Computed values

At the harmonic transition-state theory on RPBE//rev-vdW-DF2 level, the reaction Ru(Me-amd)2(CO)2* → Ru(Me-amd)2(CO)* + CO* on Ru(10-15) (Me-amd: N,N'-dimethylacetamidinate) (remark: DFT didn't follow the whole path) shows a base-10 logarithm of the forward reaction rate constant in s⁻¹ at 200 °C of 7.6, a base-10 logarithm of the forward reaction rate constant in s⁻¹ at 300 °C of 8.5, a base-10 logarithm of the forward reaction rate constant in s⁻¹ at 400 °C of 9.2, a log10 of the backward rate constant in site⁻¹ s⁻¹ at 300 °C and unit coverages of -3.5 and a log10 of the probability of reaction per surface impingement from the gas at 300 °C of -0.4.